Calculated properties

compound & space group & system & theory & remark & result \\
\hline
KLuO2 & P63/mmc & neutral Lu vacancy, 32-atom cell & DFT (PBEsol) & doubtful: the moment doesn't fit the electron count, so bands are partly filled on this k-mesh & net spin moment of the cell 2.893 μB; largest spin moment on one atom 0.408 μB \\
TiHf$_3$S$_4$Se$_4$ & - & Nb$_{Hf}$ center (site 2 of 3) in a sheet, 1 in 9 & DFT-LDA & doubtful & net spin moment of the cell 0.493 μB; largest spin moment on one atom 0.167 μB \\
keatite (silica) & P4$_3$2$_1$2 & Ga$_{Si}$ center (site 1 of 2), 1 in 12 & AM05 & - & net spin moment of the cell 1 μB; largest spin moment on one atom 0.154 μB \\
calcium manganese fluoride (CaMnF$_6$) & P312 & neutral Ar$_{i}$ center, 24-atom cell & BEEF-vdW & - & net spin moment of the cell 9.001 μB; largest spin moment on one atom 2.725 μB \\
BaMnPtO6 & P312 & neutral Pt-on-Mn antisite, 54-atom cell & SCAN+rVV10 & - & net spin moment of the cell 3 μB; largest spin moment on one atom 2.528 μB \\
indium gallium aluminum phosphide (In$_2$GaAl$_3$P$_6$) & P3m1 & neutral V$_{In}$ center (site 2 of 2), 36-atom cell & PBEsol+SOC & doubtful & net spin moment of the cell 1.001 μB \\
InAl3Te4 & P63mc & Bi substituting for Te (site 1 of 4), 1 in 24 & N12 & doubtful: the moment doesn't fit the electron count, so bands are partly filled on this k-mesh & net spin moment of the cell 0.556 μB; largest spin moment on one atom 0.072 μB \\
Zr$_2$Hf$_3$S$_9$Se & P3m1 & P$_{S}$ center (site 7 of 9), 1 in 27 & SCAN+rVV10 & - & net spin moment of the cell 0.998 μB; largest spin moment on one atom 0.268 μB \\
ZrSrAs$_2$O$_8$ & C2/m & Ge$_{As}$ center, 1 in 6 & r2SCAN+D3(BJ) & - & net spin moment of the cell 1 μB; largest spin moment on one atom 0.723 μB \\
SbFeO$_2$F$_2$ & C2/c & As$_{O}$ center, 1 in 12 & r2SCAN+rVV10 & doubtful: the moment doesn't fit the electron count, so bands are partly filled on this k-mesh & net spin moment of the cell 0.816 μB; largest spin moment on one atom 3.961 μB \\
strontium tin fluoride (SrSnF$_6$) & Fm$\bar{3}$m & In$_{Sn}$ center, 1 in 4 & WC & - & net spin moment of the cell 1 μB; largest spin moment on one atom 0.141 μB \\
silver chromium titanium sulfide (AgCrTiS$_4$) & P2/m & Mg$_{Ag}$ center (site 1 of 2), 1 in 4 & r2SCAN meta-GGA & doubtful: the moment doesn't fit the electron count, so bands are partly filled on this k-mesh & net spin moment of the cell 11.56 μB; largest spin moment on one atom 2.841 μB \\
strontium nickel lead oxide (Sr$_3$NiPbO$_6$) & R$\bar{3}$c & F$_{O}$ center, 1 in 24 & r2SCAN meta-GGA & - & net spin moment of the cell 9 μB; largest spin moment on one atom 1.639 μB \\
hexagonal ZIS & P6$_3$mc & neutral V$_{In}$ center (4-fold site), 42-atom cell & vdW-DF-C09 & doubtful: the moment doesn't fit the electron count, so bands are partly filled on this k-mesh & net spin moment of the cell 1.862 μB; largest spin moment on one atom 0.356 μB \\
LaScO3 & P-6m2 & neutral O vacancy, 45-atom cell & DFT-LDA & - & net spin moment of the cell 0.000 μB; largest spin moment on one atom 0.000 μB \\
beryllium zinc telluride (BeZnTe$_2$) & P$\bar{4}$m2 & neutral H$_{i}$ center, 32-atom cell & PBEsol+D3(BJ) & - & net spin moment of the cell 1 μB; largest spin moment on one atom 0.259 μB \\
barium copper chromium telluride (BaCuCrTe$_3$) & P2$_1$/m & neutral V$_{Te}$ center (next to 1 Cr and 3 Cu), 24-atom cell & r2SCAN+rVV10 & - & net spin moment of the cell 12 μB; largest spin moment on one atom 3.456 μB \\
magnesium ruthenium oxide (Mg$_3$RuO$_6$) & R$\bar{3}$ & Os$_{Ru}$ center (site 2 of 2), 1 in 4 & HSE06 hybrid DFT & - & net spin moment of the cell 8 μB; largest spin moment on one atom 2.201 μB \\
magnesium silver indium sulfide (Mg$_2$AgInS$_4$) & I$\bar{4}$2m & Bi$_{Mg}$ center, 1 in 10 & rMS-RPBEl & doubtful: the moment doesn't fit the electron count, so bands are partly filled on this k-mesh & net spin moment of the cell 0.747 μB; largest spin moment on one atom 0.197 μB \\
Y$_2$CI$_2$ & P$\bar{3}$m1 & neutral V$_{Y}$ center, 45-atom cell & MGGAC & - & net spin moment of the cell 2.985 μB \\
KBr2Cl & Cm & Se substituting for Br (3-fold site), 1 in 16 & DFT (PBEsol) & - & net spin moment of the cell 1 μB; largest spin moment on one atom 0.389 μB \\
GeAs$_2$Te$_4$ & R$\bar{3}$m & vanadium incorporated on the Ge sublattice, 1 in 4 & r2SCAN meta-GGA & - & net spin moment of the cell 3 μB; largest spin moment on one atom 2.534 μB \\
Rb₃MnH₅ & I4/mcm & Cr replacing Mn, 1/4 substitution & DFT (PBEsol) & not the ground state & net spin moment of the cell 19 μB; largest spin moment on one atom 3.447 μB \\
YSbS$_3$ & P2$_1$/m & Si$_{Sb}$ center, 1 in 6 & Hartree-Fock & - & net spin moment of the cell 1 μB; largest spin moment on one atom 0.300 μB \\
HgNO$_3$I & Pnma & neutral Cu$_{i}$ center, 48-atom cell & vdW-DF2 & - & net spin moment of the cell 1 μB; largest spin moment on one atom 0.306 μB \\
IGZO & R3m & Fe$_{In}$ center, 1 in 4 & AM05 & - & net spin moment of the cell 5 μB; largest spin moment on one atom 4.018 μB \\
molybdenum gallium oxide (MoGaO$_4$) & I4$_1$md & neutral H$_{i}$ center, 36-atom cell & r2SCAN meta-GGA & - & net spin moment of the cell 7 μB; largest spin moment on one atom 1.018 μB \\
B20 iron monosilicide & - & Li$_{Si}$ center, 1 in 16 & optB88-vdW & doubtful: the moment doesn't fit the electron count, so bands are partly filled on this k-mesh & net spin moment of the cell 3.276 μB; largest spin moment on one atom 0.760 μB \\
Ga2Al5As2Sb5 & R3m & neutral Al-on-Sb antisite (site 2 of 5), 42-atom cell & r2SCAN meta-GGA & doubtful: the moment doesn't fit the electron count, so bands are partly filled on this k-mesh & net spin moment of the cell 0.761 μB; largest spin moment on one atom 0.125 μB \\
CrInBF$_6$ & P1 & O$_{F}$ center (site 4 of 6), 4.17% O & r2SCAN meta-GGA & - & net spin moment of the cell 15 μB; largest spin moment on one atom 3.183 μB \\
HfGeO4 & I41/a & Co substituting for Ge, 1 in 8 & r2SCAN+rVV10 & - & net spin moment of the cell 5 μB; largest spin moment on one atom 3.136 μB \\
AlGa$_3$NAs$_3$ & Pmm2 & Ti$_{Ga}$ center (site 3 of 3), 1 in 12 & r2SCAN+D3(BJ) & - & net spin moment of the cell 1 μB; largest spin moment on one atom 0.616 μB \\